Calculated properties

## C49 zirconium disilicide
DFT-r2SCAN results
average linear thermal expansion coefficient at 100 K: 3.8 ppm/°C
average linear thermal expansion coefficient at 200 K: 7.3 ppm/°C
average linear thermal expansion coefficient at 300 K: 8.5 ppm/°C
average linear thermal expansion coefficient at 400 K: 9.1 ppm/°C
average linear thermal expansion coefficient at 500 K: 9.3 ppm/°C
average linear thermal expansion coefficient at 700 K: 9.6 ppm/°C
measured: linear thermal expansion coefficient 8.3 10⁻⁶/K